Relaxed structures from a DFT study of a free-standing (001) film of 6 cation layers cut from polar orthorhombic (Pca21) ZrO2; polar axis c, 1×2 cell, with 2 × (OH⁻ added on the positive face and H⁺ added on the negative face), doped with 1 Ba for Zr and 1 O vacancy per 53 Å² cell

They can include metastable forms, forms that only their symmetry keeps from distorting, and reference structures, such as a clean host or a free molecule. Many lattices were held, and may come from another functional. Learned potentials proposed many of the starting structures, and made any amorphous part.

A film (1 Ba, 4 H, 49 O and 23 Zr atoms), relaxed in r2SCAN+rVV10:
77
Lattice="5.0622 0 0 0 10.5463 0 0 0 30.5" pbc="T T F"
H 1.539 1.943 6.987
O 2.151 1.3 7.375
O 2.706 4.178 7.438
H 3.464 4.802 7.401
O 4.674 6.022 8.076
O 0.591 8.659 8.16
O 0.277 3.233 8.301
O 4.401 0.594 8.665
Zr 3.547 2.462 8.688
Zr 1.176 4.942 8.741
Zr 1.171 10.493 8.767
Zr 4.068 7.749 8.89
O 2.371 6.538 9.745
O 2.775 9.219 9.758
O 2.185 1.323 9.999
O 2.687 3.875 9.991
O 0.393 4.66 10.686
O 4.724 7.253 10.685
O 0.454 9.873 10.733
O 4.54 2.1 10.813
Zr 3.726 0.237 11.126
Zr 3.638 5.386 11.22
Zr 1.506 8.106 11.157
Zr 1.308 2.796 11.303
O 2.352 6.652 12.406
O 2.825 9.277 12.384
O 2.324 1.353 12.495
O 2.727 4.023 12.51
O 4.687 0.634 13.136
O 4.665 5.904 13.117
O 0.486 8.526 13.121
O 0.418 3.291 13.205
Zr 3.721 2.425 13.747
Zr 3.777 7.735 13.714
Zr 1.388 10.349 13.709
Zr 1.347 5.108 13.778
O 2.352 1.22 15.02
O 2.764 3.859 15.025
O 2.363 6.513 14.981
O 2.788 9.137 14.976
O 4.712 1.945 15.635
O 4.72 7.216 15.605
O 0.438 9.856 15.621
O 0.418 4.595 15.673
Zr 3.774 0.156 16.249
Zr 1.391 2.79 16.284
Zr 3.71 5.422 16.278
Zr 1.382 8.061 16.252
O 2.393 1.362 17.546
O 2.329 6.664 17.513
O 2.789 9.289 17.52
O 2.731 4.023 17.551
O 4.682 5.956 18.143
O 4.748 0.635 18.173
O 0.375 3.283 18.182
O 0.382 8.615 18.188
Zr 1.484 10.396 18.735
Zr 1.333 5.072 18.773
Zr 3.708 7.74 18.813
Zr 3.74 2.392 18.903
O 2.356 6.419 19.984
O 2.166 1.25 20.106
O 2.714 3.866 20.075
O 2.528 9.044 20.091
O 4.645 1.936 20.686
O 4.683 7.26 20.69
O 0.342 4.609 20.814
Zr 1.304 2.754 21.259
Zr 3.556 5.431 21.306
Zr 1.415 7.864 21.423
Ba 3.621 0.037 22.13
O 0.962 9.497 22.363
O 2.606 6.74 22.548
O 2.779 3.901 22.587
H 1.127 0.607 22.837
O 1.385 1.559 22.924
H 2.579 4.06 23.513

A film (1 Ba, 4 H, 49 O and 23 Zr atoms), relaxed in r2SCAN+rVV10:
77
Lattice="5.0622 0 0 0 10.5463 0 0 0 30.8" pbc="T T F"
H 1.59 1.996 7.012
O 2.204 1.349 7.392
H 3.512 4.851 7.425
O 2.754 4.226 7.466
O 4.725 6.059 8.076
O 0.628 8.709 8.153
O 0.319 3.275 8.283
O 4.448 0.638 8.699
Zr 3.598 2.51 8.705
Zr 1.215 4.976 8.759
Zr 1.224 10.535 8.774
Zr 4.116 7.786 8.888
O 2.419 6.573 9.751
O 2.824 9.257 9.752
O 2.227 1.367 10.02
O 2.723 3.908 10.022
O 0.434 4.686 10.701
O 4.776 7.285 10.679
O 0.513 9.908 10.73
O 4.595 2.164 10.801
Zr 3.792 0.291 11.116
Zr 3.677 5.42 11.232
Zr 1.558 8.141 11.152
Zr 1.36 2.83 11.337
O 2.403 6.691 12.418
O 2.892 9.321 12.385
O 2.406 1.408 12.515
O 2.768 4.073 12.563
O 4.783 0.719 13.059
O 4.727 5.927 13.085
O 0.542 8.553 13.08
O 0.487 3.317 13.289
Zr 3.83 7.766 13.697
Zr 1.442 10.382 13.675
Zr 3.789 2.44 13.785
Zr 1.37 5.154 13.826
O 2.448 1.214 15.046
O 2.413 6.526 14.986
O 2.829 9.142 15.03
O 2.826 3.887 15.098
O 0.401 9.923 15.419
O 4.796 7.155 15.476
O 4.767 1.939 15.694
O 0.42 4.568 15.828
Zr 1.49 2.742 16.222
Zr 1.368 8.144 16.181
Zr 3.717 5.515 16.334
Zr 3.844 0.133 16.404
O 2.311 6.8 17.509
O 2.24 1.434 17.61
O 0.04 8.927 17.642
O 2.563 4.052 17.748
O 2.572 9.394 17.67
O 4.739 6.207 18.05
O 4.644 0.906 18.237
Zr 3.724 7.985 18.826
Zr 1.289 5.301 18.875
Zr 1.171 10.308 18.955
Zr 3.422 2.376 19.126
O 0.031 3.69 19.355
O 2.601 6.509 19.963
O 1.899 1.27 20.154
O 5.052 9.03 20.201
O 2.5 9.062 20.232
O 2.417 3.963 20.517
O 0.136 6.302 20.628
O 4.334 1.675 20.846
Zr 0.831 2.777 21.29
Zr 1.381 7.741 21.276
Zr 3.627 5.35 21.49
Ba 3.547 10.405 22.235
O 4.874 4.107 22.4
O 2.665 6.71 22.55
O 1.596 1.727 22.946
O 0.888 8.969 22.919
H 1.444 2.166 23.788
H 1.113 8.558 23.76

A film (1 Ba, 4 H, 49 O and 23 Zr atoms), relaxed in r2SCAN+rVV10:
77
Lattice="5.0622 0 0 0 10.5463 0 0 0 30.8" pbc="T T F"
H 1.347 2.057 7.021
O 1.97 1.408 7.383
O 2.543 4.268 7.441
H 3.302 4.892 7.405
O 4.511 6.113 8.072
O 0.437 8.744 8.179
O 0.11 3.323 8.294
O 4.232 0.685 8.617
Zr 3.383 2.546 8.683
Zr 1.012 5.031 8.741
Zr 0.997 0.045 8.768
Zr 3.896 7.839 8.882
O 2.205 6.626 9.743
O 2.613 9.314 9.773
O 2.031 1.403 10.013
O 2.524 3.957 9.994
O 0.226 4.737 10.679
O 4.557 7.341 10.672
O 0.276 9.983 10.723
O 4.388 2.163 10.82
Zr 3.544 0.323 11.149
Zr 3.476 5.476 11.212
Zr 1.328 8.21 11.15
Zr 1.151 2.879 11.307
O 2.178 6.748 12.411
O 2.641 9.38 12.399
O 2.158 1.45 12.537
O 2.57 4.107 12.514
O 0.292 8.65 13.05
O 4.504 5.989 13.078
O 4.5 0.719 13.223
O 0.247 3.37 13.185
Zr 3.611 7.827 13.686
Zr 1.2 10.415 13.744
Zr 3.571 2.528 13.779
Zr 1.194 5.202 13.767
O 2.633 3.934 15.028
O 2.219 6.578 15.048
O 2.576 9.196 15
O 2.185 1.306 15.08
O 4.639 7.34 15.42
O 0.262 4.616 15.546
O 0.244 9.904 15.656
O 4.603 1.982 15.834
Zr 3.531 0.176 16.202
Zr 3.654 5.561 16.211
Zr 1.294 2.934 16.349
Zr 1.191 8.121 16.398
O 2.707 4.234 17.542
O 2.762 9.414 17.581
O 2.45 1.484 17.744
O 4.973 6.36 17.667
O 2.444 6.828 17.682
O 0.278 3.631 18.07
O 0.36 8.897 18.215
Zr 1.295 5.414 18.84
Zr 3.72 2.732 18.888
Zr 3.854 7.736 18.963
Zr 1.589 10.354 19.114
O 4.982 1.119 19.357
O 2.413 3.94 19.984
O 3.109 9.256 20.136
O 2.519 6.494 20.244
O 5.028 6.467 20.219
O 2.596 1.395 20.519
O 4.878 3.732 20.646
O 0.672 9.636 20.828
Zr 4.185 0.204 21.28
Zr 3.634 5.174 21.293
Zr 1.389 2.781 21.503
Ba 1.46 7.838 22.242
O 0.146 1.522 22.4
O 2.352 4.139 22.567
O 4.129 6.399 22.936
O 3.427 9.692 22.937
H 3.903 5.988 23.777
H 3.585 10.13 23.779

A film (1 Ba, 4 H, 49 O and 23 Zr atoms), relaxed in r2SCAN+rVV10:
77
Lattice="5.0622 0 0 0 10.5463 0 0 0 30.8" pbc="T T F"
H 1.59 1.929 6.999
O 2.199 1.289 7.397
H 3.509 4.794 7.425
O 2.751 4.17 7.461
O 4.718 6.014 8.103
O 0.631 8.652 8.179
O 0.322 3.226 8.33
O 4.445 0.589 8.695
Zr 3.589 2.456 8.712
Zr 1.222 4.936 8.766
Zr 1.215 10.485 8.79
Zr 4.113 7.742 8.918
O 2.416 6.531 9.775
O 2.817 9.211 9.783
O 2.228 1.317 10.019
O 2.732 3.869 10.016
O 0.439 4.654 10.711
O 4.77 7.245 10.712
O 4.581 2.094 10.844
O 0.497 9.862 10.755
Zr 3.767 0.229 11.148
Zr 3.687 5.379 11.246
Zr 1.552 8.099 11.185
Zr 1.351 2.789 11.328
O 2.4 6.644 12.44
O 2.868 9.269 12.413
O 2.364 1.341 12.511
O 2.775 4.015 12.534
O 4.714 5.894 13.147
O 0.529 8.515 13.142
O 4.73 0.623 13.156
O 0.468 3.289 13.23
Zr 3.825 7.727 13.744
Zr 1.425 10.338 13.736
Zr 3.764 2.417 13.76
Zr 1.407 5.105 13.804
O 2.389 1.213 15.024
O 2.42 6.504 15.027
O 2.828 9.125 15.011
O 2.818 3.849 15.056
O 4.753 1.944 15.631
O 4.785 7.2 15.62
O 0.486 4.595 15.694
O 0.475 9.839 15.661
Zr 3.785 0.151 16.277
Zr 1.414 2.777 16.299
Zr 3.806 5.422 16.291
Zr 1.436 8.059 16.296
O 2.416 1.402 17.521
O 2.83 4.02 17.582
O 2.429 6.626 17.573
O 2.823 9.273 17.585
O 4.783 0.717 18.093
O 4.78 5.913 18.185
O 0.43 8.528 18.19
O 0.436 3.338 18.261
Zr 1.415 10.365 18.732
Zr 3.743 2.466 18.835
Zr 1.51 5.131 18.797
Zr 3.748 7.652 18.929
O 2.482 1.111 19.977
O 2.595 3.745 20.144
O 2.152 6.541 20.157
O 2.803 9.1 20.259
O 0.448 9.94 20.516
O 4.677 7.066 20.675
O 4.74 1.946 20.769
Zr 1.139 8.138 21.226
Zr 3.748 0.139 21.343
Zr 1.493 2.502 21.457
Ba 3.552 5.26 22.171
O 1.041 4.111 22.402
O 2.572 1.209 22.576
O 4.608 9.146 22.656
O 2.088 7.548 22.98
H 3.948 8.598 23.101
H 1.719 7.888 23.801

A film (1 Ba, 4 H, 49 O and 23 Zr atoms), relaxed in r2SCAN+rVV10:
77
Lattice="5.0622 0 0 0 10.5463 0 0 0 30.7" pbc="T T F"
H 1.521 1.946 6.985
H 3.391 4.794 7.338
O 2.121 1.306 7.397
O 2.634 4.174 7.402
O 4.628 6.029 7.994
O 0.469 8.736 8.043
O 0.197 3.224 8.239
Zr 3.477 2.492 8.701
Zr 1.101 4.931 8.699
O 4.35 0.642 8.817
Zr 4.011 7.748 8.808
Zr 1.126 10.494 8.769
O 2.315 6.542 9.683
O 2.709 9.214 9.682
O 2.596 3.886 9.954
O 2.098 1.339 10.05
O 0.316 4.637 10.625
O 4.695 7.256 10.586
O 0.42 9.842 10.694
O 4.419 2.202 10.904
Zr 3.727 0.26 11.106
Zr 1.482 8.086 11.087
Zr 3.582 5.403 11.173
Zr 1.248 2.806 11.328
O 2.825 9.271 12.338
O 2.615 4.067 12.437
O 2.317 6.674 12.365
O 2.272 1.347 12.597
O 4.749 0.678 12.973
O 4.653 5.911 12.99
O 0.468 8.537 13.025
O 0.454 3.27 13.348
Zr 3.681 2.511 13.617
Zr 1.31 10.252 13.618
Zr 3.734 7.723 13.665
Zr 1.324 5.189 13.853
O 2.974 4.054 14.889
O 2.388 6.613 14.944
O 2.798 9.153 15.07
O 3.489 1.408 15.286
O 4.82 7.221 15.352
O 0.555 10.157 15.529
O 0.489 4.809 15.747
Ba 1.128 2.429 16.135
Zr 3.73 5.491 16.21
Zr 1.321 8.123 16.268
Zr 3.775 10.369 16.633
O 2.363 6.715 17.479
O 4.791 8.705 17.475
O 2.912 4.054 17.593
O 2.526 1.204 17.762
O 2.37 9.238 17.933
O 4.936 0.889 18.067
O 4.754 6.136 18.21
O 0.417 3.428 18.626
Zr 1.437 5.179 18.664
Zr 3.714 2.55 18.82
Zr 3.724 7.771 18.993
Zr 1.398 0.115 19.181
O 5.04 9.239 19.981
O 2.617 3.932 20.147
O 2.192 6.509 20.089
O 2.739 1.349 20.261
O 2.518 9.233 20.631
O 0.269 1.2 20.852
O 4.603 6.877 20.865
Zr 1.575 2.762 21.542
O 0.044 4.081 21.456
Zr 3.456 5.239 21.515
Zr 1.057 8.004 21.457
Zr 3.971 10.443 21.517
O 0.027 9.244 22.641
O 2.301 6.8 22.727
O 2.665 1.084 22.768
O 2.544 3.974 22.768
H 2.073 6.488 23.607
H 2.759 1.217 23.715

A film (1 Ba, 4 H, 49 O and 23 Zr atoms), relaxed in r2SCAN+rVV10:
77
Lattice="5.0622 0 0 0 10.5463 0 0 0 30.7" pbc="T T F"
H 1.54 1.976 6.976
H 3.401 4.829 7.342
O 2.135 1.339 7.4
O 2.645 4.208 7.407
O 4.639 6.065 8.002
O 0.481 8.772 8.05
O 0.209 3.259 8.248
Zr 3.488 2.53 8.706
Zr 1.112 4.967 8.706
O 4.361 0.678 8.821
Zr 4.024 7.784 8.817
Zr 1.136 10.532 8.774
O 2.327 6.578 9.69
O 2.721 9.25 9.69
O 2.608 3.923 9.96
O 2.11 1.376 10.054
O 0.327 4.672 10.632
O 4.707 7.29 10.595
O 0.431 9.877 10.699
O 4.43 2.236 10.911
Zr 3.737 0.294 11.112
Zr 1.494 8.122 11.094
Zr 3.593 5.437 11.179
Zr 1.259 2.841 11.333
O 2.836 9.303 12.346
O 2.626 4.099 12.444
O 2.328 6.706 12.372
O 2.282 1.38 12.601
O 4.76 0.71 12.98
O 4.664 5.94 12.998
O 0.478 8.57 13.032
O 0.464 3.301 13.356
Zr 3.69 2.542 13.623
Zr 1.321 10.284 13.626
Zr 3.745 7.751 13.672
Zr 1.334 5.218 13.862
O 2.985 4.081 14.897
O 2.4 6.64 14.952
O 2.806 9.178 15.078
O 3.49 1.43 15.287
O 4.831 7.247 15.358
O 0.563 10.184 15.537
O 0.5 4.836 15.756
Ba 1.136 2.456 16.143
Zr 3.74 5.517 16.219
Zr 1.33 8.148 16.277
Zr 3.782 10.393 16.637
O 2.372 6.741 17.487
O 4.798 8.73 17.482
O 2.922 4.079 17.602
O 2.536 1.231 17.769
O 2.377 9.265 17.94
O 4.945 0.915 18.072
O 4.763 6.162 18.221
O 0.427 3.452 18.634
Zr 1.447 5.202 18.672
Zr 3.724 2.574 18.829
Zr 3.732 7.799 19.002
Zr 1.407 0.144 19.186
O 5.05 9.267 19.988
O 2.201 6.535 20.097
O 2.626 3.957 20.155
O 2.746 1.375 20.269
O 2.528 9.258 20.636
O 0.275 1.23 20.856
O 4.611 6.907 20.875
O 0.054 4.109 21.463
Zr 3.465 5.267 21.522
Zr 1.067 8.031 21.465
Zr 3.98 10.469 21.523
Zr 1.583 2.791 21.551
O 0.037 9.273 22.649
O 2.31 6.828 22.735
O 2.673 1.109 22.775
O 2.552 4.003 22.776
H 2.08 6.512 23.613
H 2.761 1.233 23.724

A film (1 Ba, 4 H, 49 O and 23 Zr atoms), relaxed in r2SCAN+rVV10:
77
Lattice="5.0622 0 0 0 10.5463 0 0 0 30.7" pbc="T T F"
H 1.524 1.993 6.979
H 3.383 4.847 7.344
O 2.119 1.356 7.404
O 2.626 4.226 7.409
O 4.621 6.084 8.003
O 0.461 8.793 8.05
O 0.19 3.278 8.25
Zr 3.47 2.548 8.71
Zr 1.094 4.986 8.708
Zr 1.119 0.003 8.778
O 4.344 0.697 8.83
Zr 4.005 7.803 8.817
O 2.308 6.597 9.69
O 2.702 9.269 9.69
O 2.591 3.942 9.961
O 2.092 1.395 10.058
O 0.311 4.691 10.633
O 4.688 7.309 10.595
O 0.414 9.895 10.702
O 4.411 2.256 10.919
Zr 3.72 0.313 11.115
Zr 1.476 8.139 11.095
Zr 3.576 5.454 11.18
Zr 1.242 2.861 11.337
O 2.819 9.32 12.346
O 2.609 4.117 12.445
O 2.311 6.723 12.373
O 2.265 1.396 12.604
O 4.743 0.724 12.982
O 4.647 5.956 12.996
O 0.461 8.585 13.032
O 0.449 3.318 13.357
Zr 3.675 2.556 13.623
Zr 1.305 10.299 13.626
Zr 3.728 7.766 13.672
Zr 1.317 5.236 13.863
O 2.969 4.097 14.897
O 2.385 6.656 14.953
O 2.792 9.194 15.077
O 3.482 1.449 15.291
O 4.818 7.26 15.356
O 0.549 10.197 15.537
O 0.485 4.85 15.757
Ba 1.122 2.47 16.141
Zr 3.725 5.53 16.219
Zr 1.316 8.161 16.275
Zr 3.769 10.407 16.637
O 2.355 6.753 17.487
O 4.783 8.742 17.48
O 2.906 4.092 17.599
O 2.52 1.244 17.767
O 2.363 9.278 17.938
O 4.93 0.927 18.073
O 4.747 6.173 18.22
O 0.411 3.464 18.629
Zr 1.43 5.215 18.67
Zr 3.708 2.588 18.825
Zr 3.717 7.812 19
Zr 1.393 0.156 19.186
O 5.036 9.278 19.986
O 2.187 6.547 20.096
O 2.61 3.97 20.152
O 2.734 1.387 20.267
O 2.514 9.271 20.634
O 0.265 1.238 20.857
O 4.597 6.918 20.873
Zr 1.57 2.801 21.549
O 0.039 4.12 21.458
Zr 3.451 5.278 21.519
Zr 1.052 8.043 21.462
Zr 3.966 10.48 21.522
O 0.022 9.284 22.647
O 2.297 6.84 22.732
O 2.663 1.123 22.774
O 2.539 4.014 22.774
H 2.072 6.532 23.615
H 2.757 1.254 23.721

A film (1 Ba, 4 H, 49 O and 23 Zr atoms), relaxed in r2SCAN+rVV10:
77
Lattice="5.0622 0 0 0 10.5463 0 0 0 30.3" pbc="T T F"
H 1.333 7.376 7.015
H 1.443 2.486 7.142
O 1.14 6.408 7.122
O 2.138 1.808 7.244
O 1.463 9.038 7.215
Ba 3.927 8.102 7.677
O 4.504 0.543 7.912
O 0.138 3.705 7.901
Zr 1.337 0.003 8.373
Zr 3.833 2.363 8.445
Zr 1.16 5.272 8.793
O 2.708 3.925 9.5
O 2.6 6.552 9.598
O 2.736 9.272 9.623
O 2.42 1.272 9.747
O 0.058 6.789 9.845
O 0.322 9.649 10.09
O 4.806 1.869 10.289
O 0.428 4.446 10.601
Zr 1.508 8.041 10.755
Zr 3.763 0.067 10.877
Zr 3.743 5.428 10.923
Zr 1.469 2.703 10.982
O 2.41 6.602 12.148
O 2.409 1.283 12.233
O 2.849 3.933 12.159
O 2.808 9.205 12.175
O 0.412 8.505 12.647
O 4.784 0.586 12.769
O 4.757 5.904 12.777
O 0.512 3.18 12.948
Zr 1.415 5.017 13.426
Zr 3.799 7.674 13.442
Zr 1.415 10.261 13.432
Zr 3.795 2.353 13.471
O 2.4 1.119 14.739
O 2.813 3.783 14.72
O 2.404 6.393 14.706
O 2.799 9.034 14.765
O 4.746 1.834 15.338
O 4.779 7.097 15.263
O 0.413 9.737 15.253
O 0.45 4.515 15.377
Zr 3.774 0.046 15.987
Zr 1.418 2.706 15.956
Zr 3.756 5.357 15.991
Zr 1.409 7.941 15.972
O 2.397 1.311 17.254
O 2.785 3.936 17.256
O 2.398 6.595 17.277
O 2.8 9.227 17.41
O 0.369 8.459 17.677
O 4.793 0.637 17.78
O 0.406 3.226 17.871
O 4.715 5.919 17.921
Zr 3.76 2.333 18.486
Zr 1.369 5.03 18.479
Zr 1.364 10.249 18.512
Zr 3.794 7.699 18.677
O 2.712 3.726 19.733
O 2.378 1.119 19.79
O 2.31 6.319 19.797
O 5 9.43 19.829
O 2.488 9.054 20.16
O 4.807 1.622 20.529
O 0.237 4.306 20.518
O 4.652 6.96 20.54
Zr 1.511 2.688 21.036
Zr 3.492 5.198 21.048
Zr 3.813 10.513 21.095
Zr 0.975 8.143 21.258
O 2.319 1.018 22.333
O 2.552 3.919 22.268
O 2.287 6.838 22.363
O 4.939 9.375 22.365
H 2.37 1.139 23.285
H 2.183 6.586 23.285

A film (1 Ba, 4 H, 49 O and 23 Zr atoms), relaxed in r2SCAN+rVV10:
77
Lattice="5.0622 0 0 0 10.5463 0 0 0 31.1" pbc="T T F"
H 1.314 5.858 7.046
H 1.362 9.735 6.988
O 1.586 6.269 7.872
O 1.574 9.37 7.853
O 2.07 1.904 8.271
O 4.532 0.603 8.497
O 4.841 4.074 8.639
Ba 3.889 8.124 8.575
Zr 3.795 2.381 9.114
Zr 1.296 0.334 9.307
Zr 1.134 5.185 9.594
O 2.638 3.938 10.398
O 2.571 6.607 10.418
O 2.593 9.367 10.392
O 2.647 1.356 10.647
O 0.057 6.691 10.633
O 0.069 1.624 10.804
O 0.168 9.467 10.775
O 0.301 4.282 11.371
Zr 1.481 8.03 11.539
Zr 3.818 0.022 11.685
Zr 3.715 5.417 11.696
Zr 1.495 2.696 11.828
O 2.855 3.924 13.016
O 2.392 6.575 12.967
O 2.809 9.171 12.957
O 2.429 1.253 13.086
O 0.395 8.524 13.434
O 4.833 0.618 13.506
O 4.775 5.9 13.55
O 0.509 3.173 13.777
Zr 3.798 7.644 14.232
Zr 1.435 10.248 14.236
Zr 3.792 2.347 14.313
Zr 1.413 5.013 14.253
O 2.414 6.38 15.528
O 2.411 1.097 15.575
O 2.813 3.768 15.563
O 2.805 9.017 15.565
O 0.411 9.727 16.047
O 4.794 7.077 16.055
O 4.757 1.811 16.156
O 0.448 4.502 16.208
Zr 3.781 0.023 16.812
Zr 1.42 2.693 16.785
Zr 3.758 5.35 16.817
Zr 1.409 7.933 16.778
O 2.401 1.303 18.083
O 2.788 3.931 18.089
O 2.397 6.592 18.097
O 2.793 9.218 18.224
O 0.355 8.46 18.473
O 4.796 0.631 18.6
O 0.407 3.219 18.699
O 4.717 5.916 18.74
Zr 3.761 2.325 19.312
Zr 1.371 5.024 19.301
Zr 1.365 10.242 19.33
Zr 3.795 7.692 19.494
O 2.378 1.11 20.614
O 2.709 3.719 20.562
O 2.306 6.312 20.621
O 5 9.415 20.641
O 2.488 9.045 20.973
O 4.81 1.608 21.349
O 0.233 4.295 21.35
O 4.65 6.949 21.356
Zr 1.511 2.679 21.863
Zr 3.489 5.19 21.875
Zr 3.814 10.501 21.911
Zr 0.977 8.13 22.07
O 2.551 3.91 23.096
O 2.33 1.012 23.158
O 2.29 6.833 23.183
O 4.943 9.363 23.178
H 2.403 1.151 24.106
H 2.2 6.605 24.112

A film (1 Ba, 4 H, 49 O and 23 Zr atoms), relaxed in r2SCAN+rVV10:
77
Lattice="5.0622 0 0 0 10.5463 0 0 0 31.2" pbc="T T F"
H 3.587 3.43 6.984
H 3.829 7.271 7.149
O 3.377 3.747 7.868
O 3.52 6.946 8
O 3.029 0.552 8.428
O 0.424 8.96 8.453
O 0.454 1.889 8.742
Ba 1.306 5.304 8.762
Zr 1.259 0.097 9.216
Zr 3.651 2.269 9.342
Zr 4.003 8.218 9.583
O 2.711 3.87 10.473
O 2.535 6.742 10.518
O 2.564 9.331 10.524
O 2.223 1.305 10.719
O 4.962 7.03 10.88
O 0.069 9.684 10.965
O 0.221 4.449 11.079
O 4.632 1.849 11.267
Zr 3.637 5.396 11.698
Zr 1.305 2.884 11.788
Zr 1.401 8.068 11.781
Zr 3.605 0.214 11.916
O 2.662 4.053 13.069
O 2.287 6.663 13.078
O 2.673 9.279 13.116
O 2.238 1.398 13.185
O 4.672 5.978 13.581
O 0.292 8.61 13.604
O 0.304 3.337 13.736
O 4.619 0.663 13.764
Zr 1.283 5.112 14.343
Zr 3.684 7.708 14.342
Zr 3.646 2.474 14.375
Zr 1.293 10.369 14.391
O 2.672 3.86 15.645
O 2.31 6.474 15.634
O 2.274 1.213 15.687
O 2.703 9.118 15.684
O 4.697 7.158 16.145
O 4.633 1.935 16.241
O 0.321 9.834 16.218
O 0.314 4.582 16.278
Zr 3.664 0.146 16.904
Zr 1.295 2.787 16.899
Zr 3.643 5.438 16.92
Zr 1.307 8.03 16.89
O 2.293 1.4 18.192
O 2.668 4.029 18.188
O 2.291 6.687 18.202
O 2.699 9.319 18.332
O 0.267 8.539 18.603
O 4.691 0.737 18.699
O 0.29 3.324 18.803
O 4.608 6.009 18.836
Zr 3.651 2.421 19.423
Zr 1.259 5.126 19.412
Zr 1.257 10.337 19.43
Zr 3.688 7.794 19.599
O 2.264 1.209 20.722
O 2.601 3.819 20.666
O 2.201 6.412 20.726
O 4.892 9.526 20.751
O 2.381 9.146 21.082
O 4.695 1.716 21.456
O 0.127 4.399 21.45
O 4.546 7.05 21.459
Zr 3.704 0.058 22.022
Zr 1.402 2.78 21.967
Zr 3.382 5.291 21.979
Zr 0.868 8.234 22.177
O 2.442 4.012 23.199
O 2.221 1.117 23.268
O 2.182 6.934 23.287
O 4.831 9.464 23.286
H 2.299 1.263 24.215
H 2.09 6.703 24.216
